Simulation summary

At the GGA-PBE level, MnFe₆Co (#123) shows a bulk modulus B0 of 194 GPa.

According to GGA-PBE, PbSiC₂ (#156) (biaxially strained by -1.5% in the (101̄0) plane) has an energy relative to the unstrained structure of 6.778 meV atom⁻¹ and an average of the two in-plane principal stresses (tension taken as positive) of -5.178 GPa.

According to rev-vdW-DF2, Bi4Se3Te3 (C2/m) has a mean Bi-site bond distance (CN = 6) of 3.083 Å.

According to GFN1-xTB (tight binding), Ga₅SbP₄As₂ (#8) has a cell volume per atom of 23.3 Å³/atom.